| Compound | Symmetry | System | Method | Remark | Result | measured |
|---|---|---|---|---|---|---|
| alpha-PbO2-type GeO2 | - | (0 0 1) face, 7.2 Å thick layer | RPBE | - | ionization energy 7.29 eV | - |
| ThPd2Si2 | - | (100)-cut slab, approximately 10 Å thick, with Mn on the outermost Pd sites | PBEsol | - | net magnetic moment μ 0.47 μB/atom | - |
| CoPdNi | P3m1 | Ag-on-Ni substitution, 11.1% Ag doping | PBEsol | - | cell length a 2.605 Å; cell length c 6.243 Å; average of the 12 shortest interatomic distances from the doping site 2.635 Å; volume change per atom 1.972 % | - |
| ordered Sc0.5Ga0.5N | P3m1 | (11-20) face, 10.1 Å thick layer | PBEsol | - | electron affinity χ 2.45 eV | - |
| wurtzite CdO | - | (11-20) face, 5.5 Å thick layer | PBEsol | - | ionization energy 5.82 eV | - |
| HfZrO4 | P212121 | - | LDA | doubtful: it includes the strain energy of another functional's geometry | ΔE_mix vs. Pbca HfO2 and Pbca ZrO2 0.400 meV atom⁻¹ | - |
| TaWS4 | P-6m2 | As substituting for S (next to 3 Ta), 1 in 16 | PBE+D3(BJ) | - | ΔE_sub 2.42 eV | - |
| theta-Al2O3 | C2/m | - | HSE06@PBE | - | theoretical band-gap energy 6.49 eV | band gap 7.4 eV (θ) |
| Ti2NbMoN4 | P3m1 | - | PBEsol | - | cell length a 2.868 Å; cell length c 11.10 Å | - |
| Ge2Sb4S3Te5 | Pm | - | rev-vdW-DF2 | doubtful: the gap is so narrow that the bands may be crossed or inverted | theoretical min. direct gap 0.110 eV | - |
| TiVO4 | Pmc2_1 | - | r2SCAN | - | density of states N(E) averaged over approximately EF ± 0.4 eV 0.126 states/eV per atom; near-EF spin polarization 98.19 %; largest atomic spin magnetic moment 1.056 μB | - |
| LaMn2Ge2 | I4/mmm | neutral Ge-site vacancy, vs. pure elements, 25 atoms/cell | PBE | - | formation energy 2.97 eV | - |
| GaNbS2Se2 | Pm | neutral Ga-site vacancy, 24-atom host supercell | r²SCAN+D3(BJ) | - | average outward displacement of the defect's nearest neighbors -0.172 Å; maximum displacement of a host atom from its unrelaxed position 0.627 Å | - |
| FeNiAs4 | R-3m | P-on-As substitution (4-fold site), 1 out of 16 | PET-OMat-S (machine-learned potential) | - | ΔE_sub 0.03 eV | - |
| AuAgI2 | R3m | (11-20) surface, 9.1 Å film | PBEsol | doubtful: the cells may differ in a second way, such as a distortion that only some of them made, so their differences needn't come from the stated change | surface energy -0.03 J m⁻² | - |
| Mo3Sn | P63/mmc | - | PBE | - | density of states N(E) averaged over approximately EF ± 0.2 eV 0.642 states/eV per atom | - |
| ordered Hf0.5Ti0.5N | P4/mmm | C-on-N substitution (next to 4 Hf and 2 Ti), 1 out of 16 | PBE | - | cell length a 3.134 Å; cell length c 4.416 Å; average of the 6 shortest interatomic distances from the doping site 2.191 Å; volume change per atom 0.469 % | - |
| Cs2PdPt2S4 | C2/m | - | PBEsol | - | ρ 6.255 g cm⁻³; average nearest-neighbor distance ⟨dNN⟩ 2.624 Å; cell length a 6.317 Å; b 13.76 Å; cell length c 6.200 Å; lattice parameter β (conventional cell) 118.6 degrees | - |
| skippenite (Bi2Se2Te) | - | - | PBE+D3(BJ) | - | cell length a 4.227 Å; cell length c 28.90 Å; ρ 7.838 g cm⁻³; average nearest-neighbor distance ⟨dNN⟩ 2.946 Å; mean spacing of neighbouring layers 9.634 Å | a = 4.218, c = 29.24 Å (tetradymite type), density 7.94 g/cm³ (tetradymite structure, from X-ray cell) |
| BaLu2Zr | P-6m2 | (11-20) surface, 6.9 Å film | PBEsol | - | density of states N(E) averaged over approximately EF ± 0.2 eV 1.437 states/eV per atom | - |
| Nb2CrFe | P4/mmm | (110) surface, 8.6 Å film | PBE | - | workfunction 4.35 eV | - |
| InAl2P3 | P3m1 | Sn-on-In substitution, -2.4% (0001) biaxial strain ({111} of the parent cubic lattice), 1 out of 4 replaced | revTPSS | - | theoretical largest eigenvalue gap in the neighborhood of the Fermi level 0.960 eV; theoretical occupied-unoccupied gap 0.000 eV | - |
| In4Al2As5N | Cm | - | PET-MAD-S 1.6 (machine-learned potential) | - | ΔEf -0.39 eV atom⁻¹ | - |
| ordered Ge0.2Si0.8C | R3m | Bi-on-Si substitution (site 2 of 4), 1 out of 16 | PBE | - | cell length a 3.163 Å; cell length c 38.77 Å; average of the 4 shortest interatomic distances from the doping site 2.178 Å; volume change per atom 3.363 % | - |
| CaCN2 | C2/m | - | rev-vdW-DF2 | - | theoretical band-gap energy 3.44 eV | - |
| ordered K0.8Na0.2Cl | Immm | (0 1 0) face, 6.2 Å thick layer | LDA | - | ionization energy 6.43 eV | - |
| θ-Al2Cu | - | - | optB88-vdW | - | density of states N(E) averaged over approximately EF ± 0.4 eV 0.350 states/eV per atom | - |
| FeCoNi | Imm2 | (0 1 0) face, 8.8 Å thick layer | PBE | - | net magnetic moment μ 1.72 μB/atom | - |
| In2GaAsSb2 | Imm2 | (0 1 0) face, 8.6 Å thick layer | PBEsol | doubtful | density of states N(E) averaged over approximately EF ± 0.2 eV 0.457 states/eV per atom | - |
| SiO2 | I4_1/amd | (1 0 0) face, 7.0 Å thick layer | r²SCAN+rVV10 | doubtful: it includes the strain energy of another functional's geometry | surface energy 1.61 J m⁻² | SiO2 (amorphous): mean surface energy 0.27 J/m² (surface enthalpy) |
| Be4TeO7 | F-43m | P-on-O substitution (4-fold site), 1 out of 28 | PBEsol | - | cell length a 7.707 Å; average of the 4 shortest interatomic distances from the doping site 1.973 Å; volume change per atom 4.100 % | - |
| Ta2Nb2SSe7 | Cm | sheet, 1 layer | MACE-MPA-0 (machine-learned potential) | doubtful: it includes the strain energy of another functional's geometry | ΔEf -0.83 eV atom⁻¹ | - |